[HISS] 4H-SiC, complex formed by arsenic on the silicon site and chlorine on the carbon site (As_Si–Cl_C), hexagonal Si site plus cubic (k) C site, M(q = +3) = 1 μ_B, M(q = +2) = 0 μ_B (remark: the pair isn't bound at some charges; other motions may carry the capture; such barriers missed their lab check, and real ones can be far lower): Marcus activation energy for electron capture by the defect in charge state +3 = 1.58 eV